Simulation summary

At the r2SCAN meta-GGA level, the (010) facet of MgSc3In intermetallic (No. 63) (10.3 Å film) shows a density of states within about 0.2 eV of the Fermi level of 1.290 states/eV per atom.
At the DFT-LDA level, P_O (next to 1 Ga and 2 Ta) in wolframite-type gallium tantalate (1 in 16) (remark: doubtful: the moment doesn't fit the electron count, so bands are partly filled on this k-mesh) shows a net spin moment of the cell of 0.885 μB and a largest spin moment on one atom of 0.212 μB.